Q: What does r²SCAN give for the (10-10) facet of wurtzite CdTe (space group P63mc, #186) (15.8 Å film)?
A: The ionization energy is 5.54 eV.
Experiment gives CdTe (F-43m) an ionisation energy of 5.7 eV.

Q: What does rev-vdW-DF2 give for a 2D sheet of BiSbSeTe2 (space group Cm, #8) (1 layer) (remark: doubtful)?
A: The ionization energy is 5.79 eV.